Computed values

Compound & Case & Functional & Remark & Result \\
\hline
SiCl adsorbed on Si-terminated Mo3Si(110) precovered with 4.4 Cl per nm² & 1.35 nm² cell & rev-vdW-DF2 & - & shortest bond between an Si atom of the adsorbate and an Si atom of the surface 2.48 Å; shortest Si–Mo bond length between adsorbate and surface 2.50 Å; Si–Cl bond length in the adsorbate 2.06 Å \\
SiH$_{3}$ coadsorbed with a pre-existing C$_{6}$H$_{6}$ adlayer (1.7 per nm²) on Si-terminated C54-TiSi$_{2}$(111) & A = 1.82 nm² & rev-vdW-DF2 & - & shortest bond between an Si atom of the adsorbate and an Si atom of the surface 2.29 Å; shortest Si–Ti bond length between adsorbate and surface 2.85 Å; shortest H–Ti bond length between adsorbate and surface 1.98 Å; r$_{max}$(Si–H), adsorbate-internal bonds 1.57 Å \\
SiH3SiH2 adsorbed on Si-terminated tetragonal MoSi2(112) precovered with 4.8 Cl per nm² & 1.24 nm² cell & rev-vdW-DF2 & the surface itself rearranges; the layer rearranges into a higher form than its reference, and a lower one may exist & shortest bond between an Si atom of the adsorbate and an Si atom of the surface 2.37 Å; r$_{max}$(Si–H), adsorbate-internal bonds 1.50 Å; length of the Si–Si bond in the adsorbed state 2.35 Å \\